Computed values

MgZnNi4O8 in C2/m
functional: r2SCAN+U
main component Vzz of the EFG tensor at Mg: -1.06 ×10²¹ V/m²
EFG asymmetry parameter η at the Mg site: 0.88
Mg quadrupolar coupling magnitude: 5.09 MHz
highest NQR transition frequency for Mg: 1.37 MHz
main component Vzz of the EFG tensor at Zn: 3.10 ×10²¹ V/m²
EFG asymmetry parameter η at the Zn site: 0.77

Li2SnSe3·7H2O in P-1
functional: r2SCAN+rVV10
main component Vzz of the EFG tensor at Sn: -12.9 ×10²¹ V/m²
EFG asymmetry parameter η at the Sn site: 0.70

strontium hafnium oxide in P4mm
functional: r2SCAN meta-GGA
main component Vzz of the EFG tensor at Sr: 0.096 ×10²¹ V/m²
EFG asymmetry parameter η at the Sr site: 0.00
Sr quadrupolar coupling magnitude: 0.707 MHz
highest NQR transition frequency for Sr: 0.118 MHz
main component Vzz of the EFG tensor at Hf: 0.082 ×10²¹ V/m²
EFG asymmetry parameter η at the Hf site: 0.00

V6FeRh in Cmmm
functional: r2SCAN meta-GGA
main component Vzz of the EFG tensor at Fe: 3.91 ×10²¹ V/m²
EFG asymmetry parameter η at the Fe site: 0.18
main component Vzz of the EFG tensor at Rh: 8.06 ×10²¹ V/m²
EFG asymmetry parameter η at the Rh site: 0.12